First-principles data

rev-vdW-DF2 run on a-SiO2 (4.1 OH/nm²), band of the O-C stretch of CH3 bonded to O (mixed with the bend of OH bonded to Si; the highest in wavenumber of 3 such; one mode per cell) at the reacting site before the step O-H* + O-Hf(OMe)3* → (O)2Hf(OMe)2* + MeOH (earlier: Hf(OMe)4 monomer binds at O-H and loses OMe as MeOH), simulation cell of 1.5 nm² (remark: not checked against measurements; one small patch, and a learned potential made the glass) finished: infrared intensity (per cell, field normal to the surface) = 27 km/mol